B2FeNi (Pmc2_1, orthorhombic) was studied in PET-OMat-S (machine-learned potential), where its enthalpy of formation equals -0.30 eV atom⁻¹.
Within rev-vdW-DF2, the (110) ordered Sc0.5In0.5N surface (P4/mmm, tetragonal) (9.1 Å film) (remark: doubtful: it includes the strain energy of another functional's geometry) is found to have a surface energy γ of 1.12 J m-2.